{"formula": "YLuSi2O7", "sg": "C2/c", "xc": "HSE06", "remark": "doubtful: it includes the strain energy of another functional's geometry", "energy relative to the C2 ordering [meV atom⁻¹]": 0.905}
{"formula": "Cd2Sn2AsP3", "sg": "Pc", "xc": "PBEsol", "remark": "doubtful: it includes the strain energy of another functional's geometry", "energy relative to the C2 ordering [meV atom⁻¹]": 26.67}
{"formula": "Li2TaNbO6", "sg": "C2/m", "xc": "LDA", "energy relative to the C2 ordering [meV atom⁻¹]": -0.488}
{"formula": "Sc3InGa2N6", "sg": "C2/m", "case": "C2/m order with 40% unlike pairs", "xc": "PET-OMAD-S (machine-learned potential)", "energy relative to the C2 ordering [meV atom⁻¹]": -15.52}
{"formula": "Nb4AsP3", "sg": "Cc", "case": "Cc order with 38% unlike pairs", "xc": "PET-MAD-S 1.6 (machine-learned potential)", "energy relative to the C2 ordering [meV atom⁻¹]": -5.612}
{"formula": "LuScTi2O7", "sg": "C2/m", "xc": "HSE06", "remark": "doubtful: it includes the strain energy of another functional's geometry", "energy relative to the C2 ordering [meV atom⁻¹]": -2.702}
{"formula": "TaNb3P4", "sg": "Cc", "case": "Cc order with 50% unlike pairs", "xc": "PBEsol", "energy relative to the C2 ordering [meV atom⁻¹]": 0.201}
{"formula": "ordered Ta0.5Nb0.5P", "sg": "Imm2", "xc": "PET-MAD-S 1.6+D3(BJ) (machine-learned potential)", "energy relative to the C2 ordering [meV atom⁻¹]": -0.326}